Compound & Symmetry & System & Method & Remark & Result \\
\hline
fluorinated (-111)-oriented surface of monoclinic-phase HfO2 with fluorine at 18.3 atoms per square nanometre & - & one impact of a neutral 35 eV Ar atom, 0° incidence, targeted 0.1 Å from the highest atom, which is F, passing 0.08 Å from F 1.8 Å over the top and 0.69 Å from Hf level with the top, 0 K slab, when the force on the projectile peaks & RPBE on r2SCAN geometries & not checked against measurements; one trajectory, not a mean & system potential energy measured from that of the unperturbed target and the free projectile 16.96 eV \\
aqueous cleavage of the Si-O bond of Si(OH)3-OC(O)CH3 (a cluster model of deposited SiO2) by water & - & associative mechanism, in pure water, 3 extra water molecules treated explicitly & ωB97M-V/C-PCM//B3LYP-D4 & this method missed its lab check & ΔGRC relative to isolated reactants (T = 25 °C) 7.1 kJ/mol; ΔG_TS1 relative to the sum of the isolated reactants (Si–O bond making, T = 25 °C) 39.4 kJ/mol; free energy ΔG of the reaction intermediate referenced to infinitely separated reactants (adduct, 25 °C) 30.6 kJ/mol; product-complex free energy at 25 °C, referenced to the free reactants -5.2 kJ/mol \\
α-quartz silica & - & Hf incorporated on the Si sublattice complexed with Hf incorporated on the Si sublattice, charge-state-specific ground-state geometry & r²SCAN & the pair may not be bound; not checked against measurements & (0/-) charge transition level above the VBM 6.18 eV; pressure coefficient of the energy separation from the VBM up to the (0/-1) level 41 meV/GPa; d(EC − ET)/dp, 0/-1 level 52 meV/GPa \\
Ca-doped polar orthorhombic Hf0.75Zr0.25O2 (Pca2₁) with Ca on 6.25% of cation sites and charge-compensating vacancies on 3.12% of O sites & - & zero stress, one Hf23Zr7Ca2O62 SQS supercell, coherent switching path through the t-phase & HSE06 on r2SCAN+rVV10 geometries & the tetragonal structure is distorted & theoretical energy gap (at the transition state) 5.39 eV \\
reaction Al(N(CH3)2)Br* → AlBr* + N(CH3)2* on Al-terminated D023-ZrAl3(110) & - & - & r2SCAN+rVV10//rev-vdW-DF2 & the same calculation in rev-vdW-DF2 missed its lab check & barrier height from the adsorbed reactant to the transition state 0.99 eV \\
the reaction Cu(P(CH3)3)(Cp)* → Cu(cyclo[CCHCHCHCH])(P(CH3)3)* + H* on Al-terminated θ-CuAl2(001) precovered with 6.0 C2H5 per nm² & - & 1.83 nm² cell & harmonic transition-state theory on optB88-vdW//rev-vdW-DF2 & the same calculation in rev-vdW-DF2 missed its lab check on clean surfaces' barriers; the surface itself rearranges; it may split as it lands; the barrier may be too high, as the path starts above the reactants' lowest state; the layer rearranges into a higher form than its reference, and a lower one may exist; the search may have missed a lower arrangement of the layer; may be too fast, as any rise to the separated fragments isn't counted & log10 of the forward rate coefficient in s⁻¹ at 200 °C -19.2; log10 of the forward rate coefficient in s⁻¹ at 300 °C -13.8; log10 of the forward rate coefficient in s⁻¹ at 400 °C -9.9 \\
hexagonal boron nitride & - & C incorporated on the B sublattice complexed with a missing N atom, at the experimental lattice parameters, charge state 0 & r²SCAN & such values missed their lab check & N 1s binding energy shift relative to defect-free bulk in the initial-state approximation (single atom 1.8 Å from the defect centre) 0.95 eV; N 1s binding energy shift relative to defect-free bulk in the initial-state approximation (single atom 1.9 Å from the defect centre) 0.90 eV; average change in nitrogen 1s binding energy from its perfect-crystal value for 2 atoms 2.5 Å from the defect center (initial-state approximation) 0.35 eV; N 1s binding energy shift relative to defect-free bulk in the initial-state approximation (single atom 3.2 Å from the defect centre) -0.25 eV; initial-state N 1s core-level binding-energy shift relative to the perfect crystal (single atom 3.3 Å from the defect center, lower value of the 2 inequivalent sites at that distance) -0.26 eV; initial-state chemical shift of the nitrogen 1s binding energy, referenced to the perfect lattice, for the atom with the higher value of 2 distinct kinds lying 3.3 Å from the centre of the defect -0.19 eV \\
an O vacancy holding one H in amorphous In-Sn oxide (In:Sn = 5:1) & - & mean over sites, Fermi level at the conduction band minimum, against ½O2 and ½H2 & HSE06 & a learned potential made the glass; not checked against measurements & formation energy at charge +1 2.44 eV \\
InAl7N8 & Cm & Re on Al's site, an ordered alloy, on the 4b site with 4 N neighbours at a mean 1.90 Å, with the pure elements as reservoirs & rev-vdW-DF2 with HSE06 band edges & not checked against measurements & formation energy with the Fermi level at midgap 6.07 eV; thermodynamically stable charge state at EF = E_VBM + Eg/2 1 e \\
molybdenum & #229 & Cr_Mo at the unstable stacking fault along the 1/2[11-1] slip path on (112) & RPBE on r2SCAN geometries & not checked against measurements; the guest's magnetic state differs between sites; this method finds another magnetic state & E_seg at the site nearest the fault plane, negative for binding -0.162 eV \\
SiH3SiHSiH3 adsorbed on silicon-terminated CoSi2(111) with a precoverage of 3.4 ethylcyclopentadienyl per nm² & - & surface cell area 1.49 nm² & optB88-vdW//rev-vdW-DF2 & the same calculation in rev-vdW-DF2 missed its lab check on clean surfaces; an adsorbate has partly split; a bond is so stretched that an adsorbate may be little more than its pieces; an adsorbed state may be short-lived; the layer has a lower arrangement that the search missed; the clean surface was searched harder than the layer; the clean surface's cell may differ in width & adsorption energy difference from the bare surface (positive if weaker) 1.83 eV \\
amorphous Si3N4 with F and NH surface densities of 4.3 and 4.3 nm⁻², respectively & - & etch step (*N)2(*NH)SiF + COF2(g) → (*N)2SiF2 + *NH(COF) (COF2 breaking the Si-N back bond (to *NH)), cleavage of the 1.69 Å bond of the Si initially coordinated by F at 1.59 Å and N at 1.69, 1.80 and 1.84 Å, cell area 1.16 nm² & r2SCAN+rVV10 & one patch of a glass that a learned potential made; one site of one small amorphous model; the surface is metastable, as it has a lower form & vacuum-referenced highest occupied eigenvalue of the slab prior to the step -6.24 eV; slab conduction band minimum (CBM) including surface states, relative to vacuum, before reaction -2.20 eV \\